With DFT-r2SCAN, we obtain for a knocked-on silicon atom in SiO2 (α-quartz structure, bonded to 4 O, 180-atom cell at 0 K, kicked along [-0.76 1 -0.24 0.7], 9° from pointing at a bonded neighbour, on a line that passes 0.2 Å from the O atom 1.6 Å ahead, one trajectory after a recoil of 29.7 eV) (remark: not checked against measurements) an energy stored in the relaxed damage of 8.96 eV.
With PBEsol on r2SCAN geometries, we obtain for a recoiling Si atom in Si3N4 (β-Si3N4 structure, bonded to 4 N, 182-atom cell at 0 K, kicked about 3° off the line of one of its bonds, towards that neighbour, 3° from pointing at a bonded neighbour, 90° from the c axis, on a line that passes 0.1 Å from the N atom 1.7 Å ahead, one trajectory after a recoil of 22.6 eV) (remark: not checked against measurements) an energy stored in the relaxed damage of 8.85 eV.
With PBEsol on r2SCAN geometries, we obtain for a recoiling Mg atom in MgO (space group Fm-3m) (bonded to 6 O, 184-atom cell at 0 K, kicked about 3° off [100], 3° from pointing at a bonded neighbour, on a line that passes 0.1 Å from the O atom 2.1 Å ahead, one trajectory after a recoil of 117 eV) (remark: not checked against measurements) an energy stored in the relaxed damage of 9.73 eV.
With HSE06 on r2SCAN geometries, we obtain for a knocked-on silicon atom in ordered Si0.5Ge0.5 (space group F-43m, cubic) (bonded to 4 Ge, 144-atom cell at 0 K, kicked along [0.34 0.92 -1], 49° from pointing at a bonded neighbour, on a line that passes 1.0 Å from the Si atom 3.8 Å ahead, one trajectory after a recoil of 10.9 eV) (remark: not checked against measurements) an energy stored in the relaxed damage of 7.22 eV.
Calculations on a recoiling C atom in C (space group Fd-3m) (bonded to 4 C, 184-atom cell at 0 K, kicked along [0.69 1 -0.38], 54° from pointing at a bonded neighbour, on a line that passes 0.8 Å from the C atom 4.3 Å ahead, one trajectory after a recoil of 46.9 eV) with DFT-r2SCAN (remark: not checked against measurements; run without spin, though a magnetic state lies lower) yield an energy stored in the relaxed damage of 19.00 eV.
Calculations on a knocked-on carbon atom in SiC (space group F-43m, cubic) (bonded to 4 Si, 184-atom cell at 0 K, kicked along [-0.08 -1 -0.75], 33° from pointing at a bonded neighbour, on a line that passes 0.5 Å from the C atom 3.0 Å ahead, one trajectory after a recoil of 29.7 eV) with HSE06 on r2SCAN geometries (remark: not checked against measurements) yield an energy stored in the relaxed damage of 6.32 eV.
Calculations on a knocked-on germanium atom in Ge (space group Fd-3m, cubic) (bonded to 4 Ge, 144-atom cell at 0 K, kicked along [-1 -0.32 -0.49], 54° from pointing at a bonded neighbour, on a line that passes 0.6 Å from the Ge atom 4.7 Å ahead) with r2SCAN molecular dynamics (remark: not checked against measurements) yield an energy stored in the relaxed damage (after a recoil of 14.3 eV) of 6.01 eV.
Calculations on a knocked-on arsenic atom in GaAs (space group F-43m, cubic) (bonded to 4 Ga, 144-atom cell at 0 K, kicked along [0.75 0.4 1], 54° from pointing at a bonded neighbour, on a line that passes 1.3 Å from the As atom 3.8 Å ahead, one trajectory after a recoil of 14.3 eV) with DFT-r2SCAN (remark: not checked against measurements) yield an energy stored in the relaxed damage of 2.65 eV.
Calculations on a knocked-on oxygen atom in HfO2 (monoclinic baddeleyite structure, axes a < b < c, β = 99°, bonded to 4 Hf, 192-atom cell at 0 K, kicked along [-1 0.34 0.28], 20° from pointing at a bonded neighbour, on a line that passes 0.7 Å from the Hf atom 2.0 Å ahead, one trajectory after a recoil of 29.7 eV) with HSE06 on r2SCAN geometries (remark: not checked against measurements) yield an energy stored in the relaxed damage of 5.07 eV.
With DFT-r2SCAN, we obtain for a recoiling O atom in Si2N2O (sinoite structure, axes c < b < a, bonded to 2 Si, 200-atom cell at 0 K, kicked along [0.34 -0.12 -1], 70° from pointing at a bonded neighbour, on a line that passes 0.9 Å from the N atom 3.4 Å ahead, one trajectory after a recoil of 10.9 eV) (remark: not checked against measurements) an energy stored in the relaxed damage of 7.25 eV.
Calculations on a knocked-on oxygen atom in Al2O3 (corundum structure, bonded to 4 Al, 190-atom cell at 0 K, kicked about 3° off [11-20], 24° from pointing at a bonded neighbour, on a line that passes 0.2 Å from the O atom 4.8 Å ahead, one trajectory after a recoil of 42.8 eV) with PBEsol on r2SCAN geometries (remark: not checked against measurements) yield an energy stored in the relaxed damage of 10.88 eV.
With RPBE on r2SCAN geometries, we obtain for a knocked-on nitrogen atom in AlN (space group P63mc, hexagonal) (wurtzite structure, bonded to 4 Al, 192-atom cell at 0 K, kicked about 3° off [10-10], 59° from pointing at a bonded neighbour, on a line that passes 0.5 Å from the Al atom 3.6 Å ahead, one trajectory after a recoil of 15.7 eV) (remark: not checked against measurements) an energy stored in the relaxed damage of 9.01 eV.